OH-terminated α-cristobalite SiO2(101), 4.9 single SiOH/nm², reaction O-WF5* + Si2H6 → O-WHF4* + SiH2(SiH3)F (ligand swap with a co-reactant; following O-H* + WF6 → O-WF5* + HF; the grafted W is bonded to one O of the surface), in-plane supercell area 1.63 nm² by RPBE//r2SCAN+rVV10 (remark: not checked against measurements) → adsorption energy before reaction (negative if bound) 0.33 eV, energy of the separated products relative to the separated reactants 0.86 eV, overall reaction energy at the best site found, separated reactants to separated products 1.00 eV, product-complex energy relative to the separated reactants (products adsorbed, not yet desorbed) 1.00 eV, energy of desorption of the gaseous product -0.14 eV